wurtzite aluminum nitride (P6_3mc), sulfur-for-nitrogen substitution paired with a vacant aluminum site, charge -1, spin 1/2, about C1 symmetry, nucleus: Al with 4 N at 1.87 to 1.90 Å, 1.87 Å from the atom with the most spin; r2SCAN on HSE06 geometries (remark: the isotropic part lacks core polarization); a_iso(²⁷Al): -30.1 MHz; ²⁷Al anisotropic hyperfine constant b (A∥ = a + 2b): 1.03 MHz